With MACE-MPA-0 (machine-learned potential), we obtain for Hg₂CdMgTe₄ (space group I4̄m2, no. 119) an energy of formation of -0.30 eV/atom. Calculations on Zr5Sn2C3 (space group R-3m) with PET-OMAD-S (machine-learned potential) yield an energy of formation of -0.92 eV/atom. Calculations on TaZrK₂S₆ (space group Fm3̄m, no. 225) with PBEsol yield an energy of formation of -1.16 eV/atom. With r²SCAN, we obtain for PbMg₂F₆ (space group P3̄1m, no. 162) an energy of formation of -3.43 eV/atom. With r²SCAN, we obtain for SnMo₂S₆ (space group P3̄m1, no. 164) (remark: doubtful: it includes the strain energy of another functional's geometry) an energy of formation of -0.55 eV/atom. With LDA, we obtain for WN (space group P6₃mc, no. 186) (remark: doubtful: it includes the strain energy of another functional's geometry) an energy of formation of -0.45 eV/atom. Measurements on WN (phase not stated) find a formation enthalpy of -24 kJ/mol, or -0.124 eV/atom. Calculations on Sb₂S₂Te (space group I4/mmm, no. 139) with r²SCAN yield an energy of formation of -0.01 eV/atom. Calculations on Zr₅C₄ (space group R3̄m, no. 166) with GAM yield an energy of formation of -0.25 eV/atom. With MACE-MPA-0 (machine-learned potential), we obtain for Ni₂Rh₃ (space group R3̄m, no. 166) an energy of formation of 0.05 eV/atom. With r²SCAN, we obtain for Mg₄Au₃ (space group I4/mmm, no. 139) an energy of formation of -0.55 eV/atom. With PBEsol, we obtain for MnIr2Ge (space group Fm-3m) an energy of formation of -0.11 eV/atom. Calculations on La₂Te₂S (space group R3̄m, no. 166) with RPA@r²SCAN yield an energy of formation of -1.77 eV/atom. With r²SCAN, we obtain for Zn₅Zr₄Hf (space group P4/mmm, no. 123) an energy of formation of -0.31 eV/atom. Calculations on NiCr₃Si₄ (space group R3, no. 146) with r²SCAN (remark: doubtful: it includes the strain energy of another functional's geometry) yield an energy of formation of -0.18 eV/atom. Calculations on PbRhIrSc₃ (space group I4/mmm, no. 139) (I4/mmm configuration, 100% heteroatomic pairs) with BEEF-vdW (remark: doubtful: it includes the strain energy of another functional's geometry) yield an energy of formation of -0.77 eV/atom. With PBEsol, we obtain for In₃Ni₅ (space group Cmmm, no. 65) an energy of formation of -0.09 eV/atom.